Simulation summary

When the aqueous half-reaction [WO2F2(H2O)2] + e⁻ ⇌ [WOF2(OH)2]⁻ + H2O is calculated with r2SCAN-D4/SMD//B3LYP-D4 with no outer waters and a literature proton hydration energy (remark: the same calculation in ωB97M-V/SMD missed its lab check; the method's mean absolute error on like measurements is 0.26 V), the E° vs SHE is -0.81 V.